At the WC level, BaSr₂CaS₄ (No. 65) shows a B_0 of 54 GPa. At the PBEsol level, RhPtGe (No. 216) shows a B_0 of 210 GPa. According to MACE-MPA-0 (machine-learned potential), MnZn₁₂ (No. 204) has a B_0 of 67 GPa. According to optPBE-vdW, Be3ZnTe2S2 (Cmm2) has a B_0 of 64 GPa.